{"compound": "a bilayer of SnSSe (S-Sn-Se from the bottom) on SnS2 with its upper layer shifted 5/12 of the cell's long diagonal from AbC CbA stacking", "system": "sites lettered from the bottom, anions in capitals, strained to a common lattice, AbC AcB is at 1/3", "method": "r2SCAN+rVV10", "remark": "not checked against measurements", "energy relative to AbC AcB stacking [meV per unit cell]": 9.54, "interlayer spacing between the facing atomic planes [Å]": 3.120, "electrostatic potential step (vacuum above minus below) [mV]": 308.7}
{"compound": "SnSSe on HfSe2 with the S plane at the interface (S-Sn-Se upward), midway between AbC AcB and AbC BaC stacking", "system": "sites lettered from the bottom, anions in capitals, strained to a common lattice", "method": "rev-vdW-DF2", "remark": "not checked against measurements; rough, as the gap is nearly or fully closed; sensitive to the choice of valence shells", "energy relative to AbC AcB stacking [meV per unit cell]": 19.85, "interlayer spacing between the facing atomic planes [Å]": 3.111}
{"compound": "antiparallel bilayer of CdI2-type PbBr2 in AbC CbA stacking", "system": "sites lettered from the bottom, anions in capitals", "method": "r2SCAN+rVV10", "remark": "not checked against measurements", "energy relative to AbC AcB stacking [meV per unit cell]": 78.11, "interlayer spacing between the facing atomic planes [Å]": 3.855}
{"compound": "SnSSe on PtSe2 with the S plane at the interface (S-Sn-Se upward), AbC CbA stacking", "system": "sites lettered from the bottom, anions in capitals, strained to a common lattice", "method": "DFT-LDA", "remark": "not checked against measurements; rough, as the gap is nearly or fully closed", "energy relative to AbC AcB stacking [meV per unit cell]": 78.93, "interlayer spacing between the facing atomic planes [Å]": 3.575, "electrostatic potential step (vacuum above minus below) [mV]": 302.9}
{"compound": "antiparallel bilayer of CdI2-type ZnBr2 on PtSe2 midway between AbC AcB and AbC BaC stacking", "system": "sites lettered from the bottom, anions in capitals, strained to a common lattice", "method": "r2SCAN+rVV10", "remark": "not checked against measurements", "energy relative to AbC AcB stacking [meV per unit cell]": 10.56, "interlayer spacing between the facing atomic planes [Å]": 3.360, "electrostatic potential step (vacuum above minus below) [mV]": 157.4}
{"compound": "a bilayer of ZrSSe (S-Zr-Se from the bottom) on PtSe2 midway between AbC AcB and AbC BaC stacking", "system": "sites lettered from the bottom, anions in capitals, strained to a common lattice", "method": "r2SCAN+rVV10", "remark": "not checked against measurements", "energy relative to AbC AcB stacking [meV per unit cell]": 5.96, "interlayer spacing between the facing atomic planes [Å]": 3.192, "electrostatic potential step (vacuum above minus below) [mV]": -39.8}
{"compound": "bilayer of PtSSe (S-Pt-Se from the bottom) with its upper layer shifted 7/12 of the cell's long diagonal from AbC CbA stacking", "system": "sites lettered from the bottom, anions in capitals, AbC AcB is at 1/3", "method": "r2SCAN+rVV10", "remark": "not checked against measurements", "energy relative to AbC AcB stacking [meV per unit cell]": 6.40, "interlayer spacing between the facing atomic planes [Å]": 3.002, "electrostatic potential step (vacuum above minus below) [mV]": 1202.9}
{"compound": "bilayer of BiTeI (I-Bi-Te from the bottom) on BiTeI (Te-Bi-I from the bottom) in AbC CbA stacking", "system": "sites lettered from the bottom, anions in capitals", "method": "DFT-LDA", "remark": "not checked against measurements", "energy relative to AbC AcB stacking [meV per unit cell]": 72.65, "interlayer spacing between the facing atomic planes [Å]": 3.849}
{"compound": "a bilayer of HfSSe (S-Hf-Se from the bottom) on ZrS2 in AbC BaC stacking", "system": "sites lettered from the bottom, anions in capitals, strained to a common lattice", "method": "r2SCAN+rVV10", "remark": "not checked against measurements", "energy relative to AbC AcB stacking [meV per unit cell]": 1.09, "interlayer spacing between the facing atomic planes [Å]": 3.084, "electrostatic potential step (vacuum above minus below) [mV]": -52.1, "interlayer shear mode of rigid layers [cm-1]": 14.4, "interlayer breathing mode of rigid layers [cm-1]": 33.7, "electron transfer from the lower layer to the upper [×10¹² cm⁻²]": -0.07}
{"compound": "bilayer van der Waals heterostructure of MgCl2 on PtS2 in the antiparallel AbC BaC configuration", "system": "sites lettered from the bottom, anions in capitals, strained to a common lattice", "method": "DFT-LDA", "remark": "not checked against measurements", "energy relative to AbC AcB stacking [meV per unit cell]": 1.55, "interlayer spacing between the facing atomic planes [Å]": 2.978, "electrostatic potential step (vacuum above minus below) [mV]": 172.1, "interlayer shear mode of rigid layers [cm-1]": 18.6, "interlayer breathing mode of rigid layers [cm-1]": 37.1}